Calculated properties

formula & space group & method & elastic constant C44 [GPa] & νH & isotropic aggregate VP [km s⁻¹] & shear sound speed (polycrystalline) [km s⁻¹] & Debye temperature derived from elastic moduli [K] \\
\hline
lead manganese tungsten oxide PbMnWO₆ & No. 149 & MACE-MPA-0 (machine-learned potential) & 27.93 & 0.315 & 4.469 & 2.323 & 320.9 \\